monoclinic Ag2Pb3Se4 [C2/m] by r²SCAN+rVV10 => calculated Eg^dir 0.87 eV, calculated electronic band gap Eg with SOC included 0.59 eV
trigonal LiAgPuCl6 [P-31c] by HSE06 => calculated Eg^dir 1.99 eV
baddeleyite-type TiO2 [P21/c] by GW (G₀W₀@r²SCAN) => calculated Eg^dir 3.88 eV, VBM quasiparticle weight Z 0.74, spectral weight of the quasiparticle peak at the CBM 0.74; vs experiment: TiO2 (anatase, I41/amd): smallest direct gap = 3.5 eV
Rb2NaTiBr6 [C2/m] by HSE06 => calculated Eg^dir 2.53 eV